DFT results

* ordered Mg0.25Cd0.75S (P-43m): a model fitted to full electron-phonon transport (PBEsol, on bands fitted to HSE06's, with spin-orbit coupling) p-type PF_max (averaged over directions, model fitted to full electron-phonon matrix elements) 10 μW/(cm K²)
* GaAsO4 (C2221), (011) surface: r2SCAN valence band maximum below the vacuum level 8.2 eV
* Na3TeF (Pm-3m): r2SCAN's bands fitted to HSE06's (with spin-orbit coupling) band-gap energy of the bands employed, from HSE06 with spin-orbit coupling (SOC) 3.24 eV
* Cd4SiSe6 (Cc): r2SCAN+rVV10 theoretical bandgap energy 1.3 eV; vs measured: band gap = 1.95 eV (monoclinic)
* Ga4GeSb2S (I-42m): strained cells' stresses (r2SCAN+rVV10) longitudinal modulus used as AMSET input 104 GPa
* K3TbF6 (P21/c), (100) surface: r2SCAN specific surface energy 0.4 J/m²
* Sr2Y3Te6 (C2/m): r2SCAN+rVV10 minimum plasma energy over polarizations 2.26 eV, plasma frequency anisotropy ω_p,mid/ω_p,max along the principal axes 0.94, integrated solar absorptance A_sol of an optically flat surface 74 %, T_vis (daylight, 10 nm thick film) 73 %, plasmonic quality factor −ε_1/ε_2 at 633 nm 0.00, R(633 nm) 21 %
* Cr5SiB2 (I4/mcm): r2SCAN average volume per atom 10 Å³/atom